Calculated properties

Nb4CN (Cmmm)
functional: DFT-HSE06
lowest ω_opt(Γ) (< 0 if imaginary): -85.81 cm⁻¹

Ti2ZnN (P63/mmc), -1% biaxial strain in the (0001) plane
functional: DFT-PBEsol
lowest ω_opt(Γ) (< 0 if imaginary): 84.09 cm⁻¹

lithium iron fluoride (LiFeF6) (P312), on the lattice of LiRuF6
functional: DFT-r2SCAN
lowest ω_opt(Γ) (< 0 if imaginary): 112.9 cm⁻¹

strontium magnesium hydride (SrMg2H6) (P4/mmm)
functional: PET-OMAD-S (machine-learned potential)
lowest ω_opt(Γ) (< 0 if imaginary): 165.5 cm⁻¹

POF (Pna21)
functional: PET-OMat-S+D3(BJ) (machine-learned potential)
lowest ω_opt(Γ) (< 0 if imaginary): 22.58 cm⁻¹

barium lead vanadium oxide (BaPb2V6O18) (C2)
functional: DFT-HSE06
lowest ω_opt(Γ) (< 0 if imaginary): 24.22 cm⁻¹

magnesium manganese oxide (MgMn2O8) (P-3m1)
functional: rVV10
lowest ω_opt(Γ) (< 0 if imaginary): -43.70 cm⁻¹

InSbS3 (Cmc21), +2.4% uniaxial strain along [010], other dimensions held
functional: PET-OMat-S+D3(BJ) (machine-learned potential)
lowest ω_opt(Γ) (< 0 if imaginary): 31.80 cm⁻¹

Sn2SiC (P3m1)
functional: DFT-HSE06
lowest ω_opt(Γ) (< 0 if imaginary): 60.48 cm⁻¹

SnPbGe3Si3 (Pm)
functional: DFT-PBEsol
lowest ω_opt(Γ) (< 0 if imaginary): 35.70 cm⁻¹

strontium vanadium palladium selenide (SrV2PdSe8) (P-3)
functional: vdW-DF-cx
lowest ω_opt(Γ) (< 0 if imaginary): 33.56 cm⁻¹

BaZrV2O8 (P-3m1)
functional: BEEF-vdW
lowest ω_opt(Γ) (< 0 if imaginary): 15.35 cm⁻¹